compound & space group & system & functional & remark & result \\
\hline
(101) surface of α-cristobalite SiO$_2$ with a single-silanol density of 4.9 nm⁻² & - & surface O atom (bonded to Si, and to Si of the adsorbate; level with the adsorbate-free surface's top heavy atom) beside the adsorbed product of the step O-SiH(NMe2)2* + O3 → O-SiH(NMe2)(NMeCH2-OOOH)* (earlier: SiH(NMe2)3 binds at O-H and loses NMe2 as HNMe2), coverage 0.61 × 10¹⁴ cm⁻² & r2SCAN on r2SCAN+rVV10 geometries & the product may have lower forms & ground-state Bader charge of O -1.63 e; Bader charge on O in the core-hole state, including the charge of the hole -0.91 e \\
rutile SnO$_2$(110), hydroxylated with 4.7 terminal OH/nm² and 4.7 bridging OH/nm² & - & reaction O-H* + SiH3(NiPr2) → O-SiH3* + HNiPr2 (first ligand exchange), 1.29 nm² surface cell & rev-vdW-DF2//r2SCAN+rVV10 & not checked against measurements; other bonds change too; sensitive to the slab's thickness; the by-product is still bonded & reaction energy ΔE, separated reactants → adsorbed products (before desorption) -0.51 eV; desorption energy E$_{des}$ (gaseous product) -0.10 eV \\
Ge(110) with a monolayer of H (one on each outermost Ge atom) & - & etch step (*Ge)(*GeH)GeCl2 + HCl(g) → (*Ge)GeCl3 + *GeH2 (HCl breaking the Ge-Ge chain bond; once the site has reacted with 1 HCl), 1.36 nm² surface cell & RPBE//r2SCAN+rVV10 & r2SCAN+rVV10 missed its lab check on barriers; a higher saddle may lie on the way; other bonds change too; the saddle covers only a later part of the step & activation energy from the adsorbed state 0.84 eV; transition-state energy minus the sum of the isolated reactant energies 0.82 eV \\
AlTi$_2$C & P6$_3$/mmc & F interstitial (F$_\text{i}$), energetically preferred site, F with 3 Al and 2 Ti neighbors, HF as the F source, H$_2$ released & RPBE on rescaled r2SCAN geometries & not checked against measurements & dissolution energy neglecting zero-point vibrations 0.12 eV; energy of dissolution (r2SCAN ZPVE included) 0.05 eV \\
rutile GeO$_2$ & P4$_2$/mnm & complex of As replacing Ge and Ga replacing Ge (As$_\text{Ge}$–Ga$_\text{Ge}$), charge 0, atom: As with 6 O at 1.80 to 1.87 Å, part of the defect & PBEsol ΔSCF on r2SCAN geometries & such values missed their lab check & As 3d core-level shift with respect to As_Ge in the +1 charge state -0.43 eV \\
Ti(CH$_3$CH(CH$_3$)OH)(NH$_2$)* → Ti(NH$_2$)* + CH$_3$CH(CH$_3$)OH* on the N/Ti-terminated TiN(100) surface & - & - & optB88-vdW//rev-vdW-DF2 & the same calculation in rev-vdW-DF2 missed its lab check; only an estimate, as no saddle converged & reaction barrier measured from the adsorbed reactant 0.50 eV \\
V_N near the Si$_3$N$_4$/GaN interface on the polar faces of GaN & - & a-Si$_3$N$_4$/GaN(000-1) N-face, interface 2, 1.8 Å into the a-Si$_3$N$_4$, site bonded to 3 Si & hybrid DFT (HSE06) & one site in one model; a metastable level; this method missed its lab check & (+1/0) charge transition level above the VBM of GaN 3.05 eV; depth of the (+1/0) level below the GaN conduction band minimum 0.16 eV; E(+1/0) − E$_V$, with E$_V$ of amorphous Si$_3$N$_4$ 2.72 eV; depth of the (+1/0) defect level below the conduction band edge of amorphous Si$_3$N$_4$ 1.73 eV; (0/-1) charge transition level above the VBM of GaN 1.71 eV; depth of the (0/-1) level below the GaN conduction band minimum 1.50 eV \\
gaseous Co(CO)2(NO)(thf)⁺ & - & doublet, cation of: dicarbonyl(nitrosyl)(tetrahydrofuran)cobalt & ωB97X-D3(BJ) & - & Hirshfeld charge q(Co) 0.20 e; lowest CO ligand charge (Hirshfeld) 0.16 e; maximum Hirshfeld ligand charge q$_{max}$(CO) 0.17 e; Hirshfeld charge on NO 0.12 e; net Hirshfeld charge of the tetrahydrofuran ligand 0.35 e; unpaired spin population on cobalt from Hirshfeld analysis 1.79 \\
Si monovacancy near the interface between Si$_3$N$_4$ and Si(111) & - & 1.7 Å from interface 1 into the Si, bonded to 4 Si atoms & hybrid DFT (HSE06) & one site in one model; one charge is only metastable; this method missed its lab check & trap energy E$_T$ − E$_V$ for the -1/-2 transition, referenced to the Si valence band 1.17 eV; depth of the (-1/-2) transition level below the Si conduction band edge -0.04 eV; E(-1/-2) − E$_V$, with E$_V$ of amorphous Si$_3$N$_4$ 2.65 eV; depth of the (-1/-2) defect level below the conduction band edge of amorphous Si$_3$N$_4$ 1.79 eV \\
monoclinic HfO$_2$ & - & complex of In replacing Hf and Lu replacing Hf (In$_\text{Hf}$–Lu$_\text{Hf}$), charge -1, spin 1/2, about C1 symmetry, nucleus: Lu with 7 O at 2.15 to 2.30 Å, part of the defect, 2.23 Å from the atom with the most spin & PBEsol on HSE06 geometries & this charge is never the stable one & Voronoi atomic spin population ρ 0.011 electrons \\
Si–O bond cleavage in SiF$_3$-OHf(OH)$_3$ (hafnium silicate cluster model) by HF$_2$⁻ in aqueous solution & - & 3 additional explicit water molecules, 1 M etchant, associative mechanism & LC-ωPBE-D3(BJ)/SMD//B3LYP-D4 & this method missed its lab check; the metal has fewer neighbors than in many solids, so may react far more easily than its film; the metal may hold too few waters; forms with a further bridge, which can be much lower, were left out & ΔG‡(25 °C, largest rise from reactants or any earlier minimum) 58.5 kJ/mol; base-10 logarithm of the per-bond Eyring rate in s⁻¹ at 25 °C and an etchant concentration of 1 mol L⁻¹ 2.6 \\
the aqueous cleavage of the W-O bond of WO2(OH)-OWO2OH (a cluster model of WO3) by water & - & 1 further explicit water, in pure water, hydrolysis & B3LYP-D4/C-PCM & this method missed its lab check; the metal has fewer neighbors than in many solids, so may react far more easily than its film; the metal may hold too few waters; ωB97M-V's barriers on metals are below measured ones; forms with a further bridge, which can be much lower, were left out & ΔG at 25 °C from the lower to the upper of the two points defining the ωB97M-V barrier 36.7 kJ/mol \\
the aqueous equilibrium [In(C6H4O2)2(H2O)2]⁻ + C6H4O2²⁻ ⇌ [In(C6H4O2)3]³⁻ + 2 H2O & - & ligand, in any protonation state: catecholate & ωB97M-V/C-PCM//B3LYP-D4 with no outer waters & the same calculation in ωB97M-V/SMD missed its lab check & log10 of the stability constant at 25 °C 26.5 \\
amorphous In-Ga-Zn oxide (In:Ga:Zn = 1:2:1) & - & Zn atom (bonded to 4 O at 1.93 to 1.97 Å), defect-free, quenched sample 6 & DFT (r2SCAN) & such values missed their lab check; a learned potential made the glass & ⁶⁷Zn C_Q 13.2 MHz; EFG asymmetry parameter η 0.56 \\
an In vacancy near the interface of HfO2 on In-terminated InAs(001) & - & 3.5 Å into the InAs from interface 2, the lower cation-terminated (001) face of InAs against HfO2, at a site bonded to 4 As, Fermi level at the VBM of InAs, against tetragonal In & HISS & one site in one model; the defect moves or rebonds away from this site; a hybrid's energy for a metal is a doubtful reference; not checked against measurements & formation energy for a defect charge of +1 2.20 eV \\
zinc-blende CdTe & - & Na interstitial (Na$_\text{i}$), each chemical potential set to the energy per atom of the pure element & rev-vdW-DF2 with HSE06 band edges & a lower state may be missing; not checked against measurements & defect formation enthalpy with the Fermi energy at midgap -0.85 eV; energetically most favorable charge state, Fermi level halfway between VBM and CBM 1 e \\
polar orthorhombic (Pca21) HfO2 with S on 3.12% of the anion sites & - & stress-free, Hf32O62S2 cell & hybrid DFT (HSE06) & not checked against measurements & orientationally averaged ε$_∞$ 4.60 \\
Si$_4$O$_5$N$_2$ glass & - & reaction Si-N + HCl → Si-Cl + H-N of one molecule with one Si-N bond, mean value for 3 representative bonds & r2SCAN+rVV10 & this method missed its lab check on reaction energies; a learned potential made the glass; many such bonds gave no path; at some sites the attacked bond doesn't fully break & Δ$_r$E relative to the infinitely separated molecule and glass, negative if exoergic 0.85 eV \\
gaseous Ti(O)H & - & name: hydridooxotitanium & G0W0@ωB97X-D3(BJ)//ωB97X-D3(BJ) & not checked against measurements & negative of the energy of occupied level 1 relative to vacuum, counted from the highest, degenerate levels grouped 8.1 eV; negative of the energy of occupied level 2 relative to vacuum, counted from the highest, degenerate levels grouped 9.7 eV; negative of the energy of occupied level 3 relative to vacuum, counted from the highest, degenerate levels grouped 11.4 eV; negative of the energy of occupied level 4 relative to vacuum, counted from the highest, degenerate levels grouped 11.5 eV; negative of the energy of occupied level 5 relative to vacuum, counted from the highest, degenerate levels grouped 26.5 eV \\
amorphous Si$_3$N$_4$ substrate covered with NH$_2$ at 4.3 per nm² and NH at 4.3 per nm² & - & etch step (*N)2SiF2 + HF(g) + NH3(g) → (*N)SiF3 + *NH + NH3(g) (HF breaking the Si-N back bond, with NH3 as the proton's relay; once the site has reacted with 1 HF), Si site with initial bond lengths Si-F 1.59, 1.61 Å and Si-N 1.73, 1.75 Å, breaking the 1.75 Å bond, 1.16 nm² cell & r2SCAN+rVV10 & a proton is already shared or passed in the adsorbed state; one patch of a glass that a learned potential made; one site of one small amorphous model; the surface is metastable, as it has a lower form & change in zero-point energy from the adsorbed reactant to the transition state 0.09 eV; E$_{coads}$(with ZPE) − E$_{coads}$(without ZPE) for both molecules before reaction 0.15 eV \\
cubic Y2O3 & Ia-3 & Al on Y's site next to Ca on Y's site, charge 0, spin 1/2, on the Y site with 6 O at a mean 2.28 Å and the Y site with 6 O at a mean 2.28 Å, about C1 symmetry, nucleus: O with 1 Al at 1.88 Å and 3 Y at 2.40 to 2.59 Å, 2.72 Å from the atom with the most spin & hybrid DFT (HSE06) & a lower, rearranged state exists & isotropic hyperfine interaction with the oxygen-17 nucleus -13.4 MHz; A$_{dip}$(¹⁷O) (A∥ = A$_{iso}$ + 2A_dip) -16.4 MHz; e²qQ/h for ¹⁷O -2.47 MHz; EFG asymmetry parameter η 0.58; Voronoi atomic spin population ρ 0.096 electrons; s-projected spin magnetization within the atom's PAW sphere 0.002 electrons \\
amorphous InZnO_x (In/Zn = 1/1) & - & O atom (neighbours Zn at 2.00 Å (which has 4 O), In at 2.12 Å (6 O), In at 2.13 Å (3 O), In at 2.25 Å (6 O); 3.93 Å from the defect) at an O vacancy holding one H (charge 0; as H on metal; the missing O was bonded to 2 In and 1 Zn; nearest metals Zn at 1.9 Å, In at 2.1 Å, In at 2.9 Å, In at 3.2 Å and In at 3.4 Å) & HSE06 on r2SCAN geometries & a learned potential made the glass; it may ionize in a larger cell; this form is never the stable one in HSE06 & s-projected atomic spin population (PAW sphere) 0.006 electrons; p-electron spin moment of the atom within its PAW sphere 0.043 electrons \\
an O vacancy with added 2 H near the interface of orthorhombic Hf0.5Zr0.5O2(100) on amorphous SiO2 & - & 3.0 Å into the orthorhombic Hf0.5Zr0.5O2 from interface 1 & DFT (r2SCAN) & one site in one model; one charge is only metastable; the same calculation in HSE06 missed its lab check & trap energy above the o-Hf$_{0.5}$Zr$_{0.5}$O$_2$ valence band maximum, -1/-2 transition 4.49 eV \\
conversion of adsorbed Ru(acac)3 into adsorbed Ru(CH$_3$C(O)CHC(CH$_2$)O)(acac)2 plus adsorbed H on Ru(10-15) covered beforehand with 10.6 B per nm² & - & 1.69 nm² cell, acac: acetylacetonate & rev-vdW-DF2 & this method missed its lab check on clean surfaces' barriers; the surface itself rearranges; the search may have missed a lower arrangement of the layer & E$_a$,app (from the gas-phase reactant) -2.72 eV \\
bare Si0.5Ge0.5(100), with buckled dimers (p(2×2)) & - & surface Si atom (bonded to 2 Si and Ge, and to Cl of the adsorbate; 0.7 Å below the adsorbate-free surface's top heavy atom) beside intact adsorbed HfCl4, coverage 0.82 per nm² & HSE06 ΔSCF on r2SCAN+rVV10 geometries & its lab check passed, but had no case like this; one random arrangement of the alloy & binding energy E$_b$ of the silicon 2p3/2 level with respect to the vacuum level of the surface without adsorbates (calibrated to one measured line) 104.97 eV; ΔE$_B$(Si 2p3/2) relative to the substrate line 0.75 eV \\
w-AlN & - & complex of B replacing Al and Si replacing Al (B$_\text{Al}$–Si$_\text{Al}$), net charge -1 e & DFT (r2SCAN) & - & Bader atomic charge at a single Al site (distance to defect centre: 2.9 Å) 2.40 e; Bader atomic charge at a single Al site (distance to defect centre: 3.1 Å) 2.39 e; Bader atomic charge at a single N site (distance to defect centre: 3.4 Å) -2.39 e; Bader atomic charge at a single Al site (distance to defect centre: 3.6 Å) 2.39 e; Bader atomic charge at a single N site (distance to defect centre: 3.7 Å) -2.39 e; Bader atomic charge at a single Al site (distance to defect centre: 3.8 Å) 2.39 e \\
hydroxyl-terminated alpha-Al$_2$O$_3$(0001) with 5.1 terminal and 5.1 bridging OH groups per square nanometer & - & surface O atom (bonded to 2 H and Al; donating an H bond to O; 0.3 Å below the adsorbate-free surface's top heavy atom) beside intact adsorbed EtOH, coverage 0.73 × 10¹⁴ cm⁻² & r2SCAN on r2SCAN+rVV10 geometries & a bond of the surface opens & ground-state Bader charge of O -1.37 e; Bader charge on O in the core-hole state, including the charge of the hole -0.85 e \\
association complex formed by Ti(C$_2$H$_5$)F$_3$ and Zn(C$_2$H$_5$)$_2$ in the gas phase before they exchange ligands to yield Ti(C$_2$H$_5$)$_2$F$_2$ and Zn(C$_2$H$_5$)F & - & singlet spin state & PBE0-D3(BJ)//ωB97X-D3(BJ) & not checked against measurements & enthalpy relative to the separated reactants at 298 K -13.5 kJ/mol \\
H2O adsorbed on Mo(321) precovered with 3.0 (CH3)3CN per nm² & - & 1.67 nm² cell & optB88-vdW//rev-vdW-DF2 & the same calculation in rev-vdW-DF2 missed its lab check on clean surfaces; the layer rearranges into a lower form than its reference; the search may have missed a lower arrangement of the layer & E$_{ad}$ (negative = bound) -0.79 eV \\
homogeneous gas reaction in which MoH$_3$Cl and SiH$_4$ swap ligands to yield MoH$_4$ and SiH$_3$Cl & - & - & CCSD(T)//ωB97X-D3(BJ) & not checked against measurements & ΔH$_r$(T = 298 K) 77.4 kJ/mol \\
amorphous GaZnO_x (Ga/Zn = 1/2) & - & O atom (bonded to 1 Ga and 2 Zn at 1.84 to 2.12 Å), pristine, quenched model 4 & DFT (r2SCAN) & such values missed their lab check; a learned potential made the glass & oxygen-17 quadrupolar coupling C_Q 3.21 MHz; EFG asymmetry parameter η 0.80 \\
amorphous In-Ga-Zn-O (In:Ga:Zn = 2:1:3) & - & O atom (bonded to 1 In and 2 Zn; 3.88 Å from the defect) at an O vacancy (charge 0; the missing O was bonded to 2 In and 1 Zn; nearest metals In at 2.0 Å, Zn at 2.3 Å, In at 2.6 Å, Zn at 2.6 Å and In at 3.0 Å) & DFT (r2SCAN) & such values missed their lab check; a learned potential made the glass; it may ionize in a larger cell; the sign means little, as η is near 1 & oxygen-17 quadrupolar coupling C_Q -2.31 MHz; EFG asymmetry parameter η 0.91 \\